[r²SCAN] ClGd3O4 (Cmcm): distance between the nearest gadolinium and oxygen atoms = 2.18 Å, distance between the nearest gadolinium and chlorine atoms = 3.15 Å
[r2SCAN+rVV10] Cl8In2KNa (I-4): distance between the nearest indium and chlorine atoms = 2.39 Å, distance between the nearest sodium and chlorine atoms = 2.96 Å, distance between the nearest potassium and chlorine atoms = 3.08 Å
[r²SCAN] As2Ni5 (P63cm): distance between the nearest nickel and arsenic atoms = 2.28 Å
[r2SCAN+U] FeO8P2SrZn (P-1): distance between the nearest phosphorus and oxygen atoms = 1.51 Å, distance between the nearest zinc and oxygen atoms = 1.93 Å, distance between the nearest iron and oxygen atoms = 2.02 Å, distance between the nearest strontium and oxygen atoms = 2.53 Å
[r2SCAN+rVV10] CdIn2Se4 (I-42m): distance between the nearest indium and selenium atoms = 2.60 Å, distance between the nearest cadmium and selenium atoms = 2.65 Å
[r²SCAN] Pd3Sb (I4/mmm): distance between the nearest palladium and antimony atoms = 2.79 Å, dNN(Pd–Pd) = 2.80 Å
[r²SCAN] F12PRb6 (R-3): distance between the nearest phosphorus and fluorine atoms = 1.62 Å, distance between the nearest rubidium and fluorine atoms = 2.63 Å
[r2SCAN+rVV10] C18H20Br2N4O6 (P-1): distance between the nearest hydrogen and oxygen atoms = 1.02 Å, distance between the nearest hydrogen and nitrogen atoms = 1.03 Å, distance between the nearest carbon and hydrogen atoms = 1.08 Å, distance between the nearest carbon and oxygen atoms = 1.22 Å, distance between the nearest carbon and nitrogen atoms = 1.33 Å, dNN(C–C) = 1.38 Å
[r2SCAN+U] Mn4O7 (P-1): distance between the nearest manganese and oxygen atoms = 1.84 Å
[r²SCAN] FrO4Pu (P4/mmm): distance between the nearest plutonium and oxygen atoms = 1.81 Å, distance between the nearest francium and oxygen atoms = 3.29 Å
[r2SCAN+rVV10] CeNdRb2Se4 (P2/m): distance between the nearest neodymium and selenium atoms = 2.98 Å, distance between the nearest cerium and selenium atoms = 2.99 Å, distance between the nearest rubidium and selenium atoms = 3.43 Å
[r2SCAN+rVV10] C24H10F10Hg (P-1): distance between the nearest carbon and hydrogen atoms = 1.08 Å, distance between the nearest carbon and fluorine atoms = 1.33 Å, dNN(C–C) = 1.38 Å, distance between the nearest mercury and carbon atoms = 2.06 Å
[r²SCAN] BaPdSn (P21/c): distance between the nearest palladium and tin atoms = 2.65 Å, distance between the nearest barium and palladium atoms = 3.07 Å
[r²SCAN] In8Mg3Zn3 (Immm): dNN(Zn–Zn) = 2.59 Å, distance between the nearest zinc and indium atoms = 2.87 Å, dNN(In–In) = 2.97 Å, distance between the nearest magnesium and zinc atoms = 2.99 Å, distance between the nearest magnesium and indium atoms = 3.08 Å
[r²SCAN] Ca2MnRh2 (Immm): distance between the nearest manganese and rhodium atoms = 2.54 Å, distance between the nearest calcium and rhodium atoms = 3.03 Å
[r²SCAN] Ba3Ge5 (Cmcm): dNN(Ge–Ge) = 2.61 Å, distance between the nearest barium and germanium atoms = 3.38 Å
[r²SCAN] CoHfZr (Ima2): distance between the nearest hafnium and cobalt atoms = 2.69 Å, distance between the nearest zirconium and cobalt atoms = 2.70 Å
[r²SCAN] BNiTi (Cmcm): dNN(B–B) = 1.75 Å, distance between the nearest nickel and boron atoms = 2.18 Å, distance between the nearest titanium and boron atoms = 2.34 Å
[r²SCAN] PtRhW (Imm2): distance between the nearest rhodium and platinum atoms = 2.72 Å, distance between the nearest tungsten and rhodium atoms = 2.72 Å
[r2SCAN+rVV10] Mg4MnSTe4 (I-4): distance between the nearest magnesium and sulfur atoms = 2.47 Å, distance between the nearest manganese and tellurium atoms = 2.72 Å
[r2SCAN+rVV10] Br2LaO2Pm (P4mm): distance between the nearest promethium and oxygen atoms = 2.34 Å, distance between the nearest lanthanum and oxygen atoms = 2.38 Å, distance between the nearest promethium and bromine atoms = 3.25 Å, distance between the nearest lanthanum and bromine atoms = 3.26 Å
[r²SCAN] Cu3Au5 (Cmmm): distance between the nearest copper and gold atoms = 2.63 Å, dNN(Au–Au) = 2.78 Å
[r²SCAN] Bi2Pt7RhSb2 (I4/mmm): distance between the nearest platinum and antimony atoms = 2.60 Å, distance between the nearest platinum and bismuth atoms = 2.78 Å, dNN(Pt–Pt) = 2.80 Å, distance between the nearest rhodium and platinum atoms = 2.80 Å
[r²SCAN] InMnPd2 (Pmmm): distance between the nearest palladium and manganese atoms = 2.73 Å, distance between the nearest palladium and indium atoms = 2.82 Å